Calculated properties

Calculations on a neutral Mg vacancy in Ca4Mg (I4/m) (25-atom cell, Ca-rich) with GGA-PBEsol yield a defect formation enthalpy ΔHf of 0.6 eV. Calculations on SrAg₂GeS₄ (001) (No. 23) (11.4 Å thick film) with optB88-vdW (remark: doubtful: it includes the strain energy of another functional's geometry) yield a surface energy γ of 0.5 J/m². Calculations on TaCo₂Al₅ (100) (No. 139) (5.8 Å thick film) with r²SCAN yield a calculated band gap of 0.0 eV. Calculations on the neutral chromium vacancy in TaCrAlC (No. 187) (simulation box of 32 atoms) with HSE (remark: doubtful) yield a total spin magnetic moment of the cell of 10.69 μB. With rSCAN, we obtain for the neutral carbon vacancy in Nb₂CP MAX phase (simulation box of 32 atoms) a DOS within ~0.4 eV of EF of 0.310 states/eV per atom. Calculations on Nb3V3Pt2 (R32) with r²SCAN yield a lattice parameter a of 7.049 angstrom, a c of 8.669 angstrom, a ρ of 10.97 g cm⁻³, a mean nearest-neighbor separation of 2.557 angstrom and a shortest nearest-neighbor distance of 2.496 angstrom. Calculations on Zr₃Ti₂Ag (110) (No. 123) (10.8 Å thick film) with HSE12 yield a DOS within ~0.2 eV of EF of 0.785 states/eV per atom. Calculations on BaAl₂Se₄ (No. 66) with AM05 yield a hole effective mass mh* harmonically averaged over directions of 0.691 m0. Calculations on Au substituting for Ni in CoNiCuAl3 (P4mm) (1 in 4) with HSE12 yield a DOS within ~0.4 eV of EF of 0.222 states/eV per atom, a spin polarization ratio near the Fermi energy of -20.91 %, a total spin magnetic moment of the cell of 4.454 μB and a largest local magnetic moment (spin contribution) of 1.506 μB. With r²SCAN, we obtain for Sc5InAl2 (I4/mcm) a lattice parameter a of 7.611 angstrom and a c of 12.24 angstrom. With r²SCAN, we obtain for Sc₄PtAu₂Zn (11-20) (No. 166) (11.7 Å thick film) a work function φ of 3.7 eV. With GGA-PBEsol, we obtain for Zn₃Al (No. 123) a K0 of 87 GPa.